[DFT (PBE)] ordered Si0.875Ge0.125 (P-43m), neutral germanium-on-silicon antisite defect (Ge_Si) (next to 1 Ge and 3 Si), 32-atom cell, Si-rich: formation energy = -0.03 eV
[PBE+D3(BJ)] Sb2Te3 (R-3m), neutral tellurium-on-antimony antisite defect (Te_Sb), 35-atom cell, Sb-rich (remark: doubtful): formation energy = 1.01 eV
[AM05] MgB2TiO6 (R-3), neutral titanium-on-magnesium antisite defect (Ti_Mg), 40-atom cell, from the pure elements (remark: doubtful: it includes the strain energy of another functional's geometry): formation energy = 0.99 eV
[PET-OMat-S (machine-learned potential)] Ga3P2As (P-4m2), neutral arsenic vacancy (V_As), 24-atom cell, from the pure elements: formation energy = 2.73 eV
[RPBE] Al2O3 (R-3), neutral aluminum vacancy (V_Al) (site 3 of 3), 40-atom cell, Al-rich (remark: doubtful: it includes the strain energy of another functional's geometry): formation energy = 10.42 eV
[DFT (PBE)] GaS, neutral gallium vacancy (V_Ga) in a sheet, 36-atom cell, Ga-rich: formation energy = 3.48 eV
[DFT (PBE)] CdSiMoO6 (P312), neutral Mo interstitial, 27-atom cell, from the pure elements (remark: doubtful: it includes the strain energy of another functional's geometry): formation energy = 2.51 eV
[DFT (r2SCAN)] ordered Hf0.25Ti0.25Zr0.5O2 (C222), neutral oxygen vacancy (V_O) (next to 1 Hf and 2 Zr), 36-atom cell, from the pure elements (remark: doubtful: it includes the strain energy of another functional's geometry): formation energy = 6.74 eV
[DFT (PBEsol)] Pb3GeSi3C5 (P3m1), neutral germanium-on-lead antisite defect (Ge_Pb) (site 2 of 3), 36-atom cell, from the pure elements (remark: doubtful: it includes the strain energy of another functional's geometry): formation energy = -2.06 eV
[DFT (LDA)] ordered In1.5Al0.5O3 (R3), neutral indium-on-aluminum antisite defect (In_Al), 40-atom cell, from the pure elements (remark: doubtful): formation energy = 4.14 eV
[DFT (PBEsol)] Ga3AlN4 (P-43m), neutral Al vacancy, 32-atom cell, from the pure elements: formation energy = 9.33 eV
[PET-MAD-S 1.6 (machine-learned potential)] Sr2AsF (P4/mmm), neutral arsenic vacancy (V_As), under -3% of biaxial strain in the (001) plane (on the ordered crystal's own axes), 32-atom cell, from the pure elements: formation energy = 4.81 eV
[DFT (r2SCAN)] MnCoSb6 (C2/m), neutral cobalt-on-manganese antisite defect (Co_Mn), 32-atom cell, from the pure elements (remark: doubtful: it includes the strain energy of another functional's geometry): formation energy = -0.76 eV
[DFT (PBEsol)] TiSn3S8 (R-3m), neutral sulfur vacancy (V_S) (next to 3 Sn), 24-atom cell, from the pure elements: formation energy = 1.12 eV
[DFT (PBE)] Sc2SeTe2 (P-6m2), neutral scandium self-interstitial (Sc_i), 35-atom cell, from the pure elements: formation energy = -0.82 eV
[DFT (PBE)] GaAlN2 (P3m1), neutral Al interstitial, 36-atom cell, from the pure elements (remark: doubtful: it includes the strain energy of another functional's geometry): formation energy = 8.03 eV